crystal  space group  experimental value  functional  remark  result
SmAg₂Ge₂  No. 139  -  r2SCAN meta-GGA  -  ρ 8.50 g/cm^3; formation energy with respect to competing phases -3 meV atom⁻¹; electronic DOS g(EF) 0.20 per eV per atom
Rb₂LiYF₆  No. 225  -  r2SCAN meta-GGA  -  ρ 4.08 g/cm^3; formation energy with respect to competing phases 30 meV atom⁻¹; cohesive energy per atom 4.85 eV atom⁻¹
Mg₃IrO₆  No. 146  -  r2SCAN meta-GGA  -  volume 10.4 Å³ per atom
Sr2NiH2O2  I4/mmm  -  r2SCAN meta-GGA  -  ρ 5.28 g/cm^3; formation energy with respect to competing phases 26 meV atom⁻¹; cohesive energy per atom 4.37 eV atom⁻¹
LaY₂GaO₆  No. 36  -  derived from the RPA on formation and cohesion (on PBEsol's orbitals)  -  RPA formation energy per O atom -5.63 eV
LiRh  No. 221  -  DFT (PBE)  -  ρ 7.37 g/cm^3; cohesive energy per atom 3.62 eV atom⁻¹; electronic DOS g(EF) 1.20 per eV per atom
Hf₂VMo₃  No. 166  -  DFT (PBE)  -  ρ 10.92 g/cm^3; formation energy with respect to competing phases -21 meV atom⁻¹; cohesive energy per atom 6.36 eV atom⁻¹; electronic DOS g(EF) 0.61 per eV per atom
CuVBr4  P-42c  -  r2SCAN meta-GGA  the magnetic order is undecided  total magnetic moment per atom 0.33 μB per atom
BiAuS₂  No. 152  -  r2SCAN+D4  -  formation energy -0.27 eV atom⁻¹
Ca₂Pd₉B₆  No. 191  -  r2SCAN meta-GGA  -  ρ 7.41 g/cm^3; cohesive energy per atom 4.88 eV atom⁻¹; electronic DOS g(EF) 0.24 per eV per atom
K₂SrWO₅  No. 63  -  r2SCAN meta-GGA  -  theoretical electronic band gap 3.81 eV
Nb₂InC MAX phase  -  density = 8.3 g/cm³ (theoretical density from lattice parameters)  r2SCAN meta-GGA  -  ρ 8.21 g/cm^3; formation energy with respect to competing phases -59 meV atom⁻¹; cohesive energy per atom 6.24 eV atom⁻¹; electronic DOS g(EF) 0.42 per eV per atom